crystal	space group	system	method	remark	result
elementary step TiF$_{4}$(ads) + Al(ads) → TiF$_{3}$(ads) + AlF(ads) on the Al-terminated (110) surface of Al$_{3}$Ti	-	-	r2SCAN+rVV10//rev-vdW-DF2	the same calculation in rev-vdW-DF2 missed its lab check; may include the slab's own magnetism; the saddle is only one stage's, and another may be higher; DFT didn't follow the whole path	activation energy relative to the separately adsorbed reactants 0.82 eV
symmetric Σ11(332) grain boundary with a [1$\bar{1}$0] tilt axis in fcc Al	-	-	LAK + Landauer transport	the same calculation in r2SCAN missed its lab check	AR 0.380 fΩ m²; mean electron reflectance 34.1 %; G/A (Landauer) 0.8971 ×10¹⁵ S/m²
polar orthorhombic (Pca21) Hf0.5Zr0.5O2 with Dy on 18.8% of the cation sites and compensating vacancies on 4.69% of the O sites	-	stress-free, one quasi-random Hf13Zr13Dy6O61 cell	LDA	the polar phase is strongly distorted; a more distorted form of the stress-free polar phase is lower	mean static k value at fixed strain 32.5; static dielectric constant along the long a axis at fixed strain 22.8; static relative permittivity ε$_{r}$ along the b axis at constant strain 25.8; static dielectric constant parallel to the polarization axis c at constant strain 48.8
reaction CF$_{3}$CH=CHF(g) → CHFCHCF$_{2}$(g) + F(g)	-	parent molecule: (E)-1,3,3,3-tetrafluoropropene	CCSD(T)//ωB97X-D3(BJ)	not checked against measurements	bond dissociation energy (BDE) at 0 K 5.04 eV
the aqueous cleavage of the Si-O bond of Si(OH)-O at a bridgehead of the cage Si(OSiH2O)3SiH (a cluster model of SiO2) by HF2⁻	-	3 further explicit waters, etchant at 1 mol/L, associative path	ωB97M-V/SMD//B3LYP-D4	this method missed its lab check; the change with temperature is unreliable	Δ‡G at 80 °C (greatest increase from the reactants or any preceding local minimum) 52.4 kJ mol⁻¹; log10 of the reaction rate per bond in 1/s from the Eyring equation at 80 °C with 1 M etchant 5.1
C	Fd-3m	in compression along [111], other stresses relaxed	r²SCAN	-	dilatation ΔV/V$_{0}$ at an applied compressive strain of 29% -15.7 %; dilatation ΔV/V$_{0}$ at an applied compressive strain of 30% -12.7 %
amorphous oxide of In and Zn in the atomic ratio 1:3	-	Zn atom (bonded to 4 O; 3.72 Å from the defect) at an O vacancy holding one H (charge +1; as H on metal; the missing O was bonded to 2 In and 2 Zn; nearest metals Zn at 1.8 Å, In at 2.2 Å, In at 2.4 Å, Zn at 2.6 Å and Zn at 3.0 Å)	HSE06 on r2SCAN geometries	such values missed their lab check; a learned potential made the glass	⁶⁷Zn quadrupolar coupling constant C_Q -27.0 MHz
a 6-atom Ag cluster on monolayer WS2	-	lowest form found, unreacted with the surface	GGA-PBEsol	the same calculation in r2SCAN+rVV10 missed its lab check	binding energy per atom relative to isolated adatoms (positive = bound) 1.22 eV; E_(N−1) + E$_{1}$ − E$_{N}$ (adsorbed clusters and isolated adatom) 2.10 eV; E/atom above the bulk metal 1.20 eV; average energy per atom needed to remove all atoms of the cluster from the surface to vacuum as free atoms 1.89 eV; binding energy relative to separate adsorbed clusters of 4 and 2 atoms (positive if bound) 2.23 eV; binding energy relative to separate adsorbed clusters of 3 and 3 atoms (positive if bound) 2.54 eV
ZnO in the B4 (wurtzite) structure	-	(0001) film, biaxial strain ε = +3%, lowest-lying unconstrained +P to −P path found, 48 f.u.	r2SCAN+rVV10	-	volume per cation site at the transition state 24.08 Å^3; axial ratio c/a of the saddle-point configuration 1.516; calculated E$_{g}$ (at the transition state) 1.25 eV
short-circuited capacitor of tetragonal P4mm KNbO$_{3}$(001) with Ni-terminated NiAl(001) electrodes	-	single-domain KO-terminated slab, 17 cation layers thick, CsCl-type NiAl constrained to the slab's in-plane lattice, abrupt contacts	PBEsol on r2SCAN+rVV10 geometries	the same calculation in r2SCAN+rVV10 missed its lab check; a band edge is near the Fermi level in r2SCAN+rVV10, so carriers may spill into the film; includes any change in the interface's bonding	ΔΦ$_{B}$ for electrons (P away from electrode − P toward electrode) 0.73 eV
SiI$_{2}$* dissociation into SiI* and I* on Si-terminated C54 TiSi$_{2}$(111) with 17.6 Si adatoms per nm²	-	slab area 1.36 × 10⁻¹⁴ cm² per cell	harmonic transition-state theory on rev-vdW-DF2	this method missed its lab check on clean surfaces' barriers; the layer has a lower arrangement that the search missed; the surface itself rearranges; the layer rearranges into a lower form than its reference; the search may have missed a lower arrangement of the layer	log₁₀ of the surface reaction probability per collision from the gas phase at 300 °C 0.0
aqueous conversion of [WO(C3H4O3)(OH)2(H2O)] (distorted octahedral, singlet, ligand bound by 1 alcohol O and 1 carboxyl O) to [WO2(C3H5O3)(OH)(H2O)] (octahedral, singlet, ligand bound by 1 alcohol OH and 1 carboxyl O, protonated at coordinated alcohol O)	-	balanced by liquid water; ligand, in any protonation state: L-lactate	r2SCAN-D4/SMD//B3LYP-D4 with no outer waters	not checked against measurements	standard Gibbs free energy change at 25 °C 18.6 kJ mol⁻¹
gaseous TeHBr	-	-	PBE0-D3(BJ)	-	r(Te-H) between the central atom and the ligand 1.661 angstrom; r(Te-Br) between the central atom and the ligand 2.485 angstrom; intrinsic atomic orbital charge on the central Te 0.24 e; Bader partial charge on the Te centre 0.56 e
gaseous Zr(OH)3	-	name: trihydroxozirconium	ωB97X-D3(BJ)	-	E$_{ZPE}$ 1.009 eV; harmonic wavenumber of the lowest-frequency vibration 66 cm^-1; largest harmonic wavenumber 4021 cm^-1
cubic gallium(III) arsenide (GaAs)	No. 216	under hydrostatic tension	RPBE	-	hydrostatic stress σ$_{h}$ (tension positive) at 12% average linear strain 8.21 GPa; hydrostatic stress σ$_{h}$ (tension positive) at 14% average linear strain 8.30 GPa; hydrostatic stress σ$_{h}$ (tension positive) at 16% average linear strain 8.24 GPa; hydrostatic stress σ$_{h}$ (tension positive) at 18% average linear strain 8.09 GPa
CH$_{2}$C(O)O* → CH$_{2}$* + CO$_{2}$* on Cu(111)	-	-	r2SCAN+rVV10//rev-vdW-DF2	not checked against measurements	energy of reaction with all species adsorbed separately 0.83 eV